Computed values

Experiment gives unstrained Ta (Im-3m) a density of 16600 kg/m³ (at STP). Calculations on Ta [Im-3m] (-0.75% biaxial strain in the (001) plane) with DFT (PBEsol) yield a density of 17.11 g/cm³, a mean distance to the nearest neighbour of 2.836 Å, a shortest distance from Ta to its first shell of neighbours of 2.836 Å, a longest distance from Ta to its first shell of neighbours of 2.836 Å and a strain normal to the (001) plane of 0.932 %. In experiments on Mg2Si (Fm-3m), the smallest direct gap is 2.17 eV. Calculations on β-Mg<sub>2</sub>Si with GW (G₀W₀@PBE) yield a calculated smallest direct gap of 2.460 eV. With vdW-DF-C09, we obtain for PtCuAl<sub>2</sub> [P-6m2] a density of states within about 0.2 eV of the Fermi level of 0.342 states/eV per atom. In the lab, unstrained InP (cubic (-43m), F-43m) shows a band gap of 1.35 eV. With GW (G₀W₀@LDA), we obtain for zincblende InP (uniaxially strained by +3% along [001]) a calculated band gap of 1.13 eV. Experiment gives ZrC (Fm-3m) a = 4.7 Å and a density of 6.63 g/cm³ (NaCl type, theoretical density). With DFT (PBEsol), we obtain for B1 ZrC a lattice constant a of 4.672 Å, a density of 6.726 g/cm³, a mean distance to the nearest neighbour of 2.336 Å, a shortest distance from C to its first shell of neighbours of 2.336 Å and a longest distance from C to its first shell of neighbours of 2.336 Å. With DFT-LDA, we obtain for half-Heusler HfPtGe a mean electron mass of 1.02 m_e. With PET-OMAD-S (machine-learned potential), we obtain for MgAgAs [F-43m] an elastic constant C11 of 66.64 GPa, an elastic constant C12 of 72.03 GPa, an elastic constant C44 of 24.92 GPa and a highest zone-centre vibration of the computed cell of 218.1 cm⁻¹. With rSCAN, we obtain for RuMo [R-3m] a density of states within about 0.2 eV of the Fermi level of 0.977 states/eV per atom and a mean Fermi velocity of 5.823 10⁵ m/s. With DFT (PBE), we obtain for FeAg<sub>3</sub> [Pm-3m] (remark: not the ground state) a net moment of 0.74 μB/atom. With DFT (PBEsol), we obtain for ZrVC [R3m] an elastic Debye temperature of 433.8 K. With DFT (PBEsol), we obtain for rocksalt CaTe [Fm-3m] (external pressure of 1.5 GPa) a calculated smallest direct gap of 2.388 eV. Calculations on rock-salt SrTe [Fm-3m] with DFT (PBEsol) yield an energy of formation of -1.73 eV/atom. Calculations on tetragonal PbTiO3 [P4mm] (-2% biaxial strain in the (001) plane) with PBEsol on HSE06 bands + spin-orbit coupling yield a hole mobility at 300 K (mean over directions) of 65.80 cm²/(V s), a hole mobility at 300 K (in the strained plane, on average) of 81.41 cm²/(V s) and a hole mobility at 300 K (normal to the strained plane) of 34.57 cm²/(V s). Calculations on ScCo<sub>2</sub>Si<sub>2</sub> [I4/mmm] with LAK yield a density of states within about 0.2 eV of the Fermi level of 0.361 states/eV per atom. Calculations on Ti2CGe MAX phase [P63/mmc] (+0.75% uniaxial strain along [0001]) with RPBE yield a volume of 13.8 Å³/atom. Calculations on LaGa<sub>2</sub> [P6/mmm] with MS2 yield a density of states within about 0.2 eV of the Fermi level of 0.529 states/eV per atom and a mean Fermi velocity of 4.798 10⁵ m/s.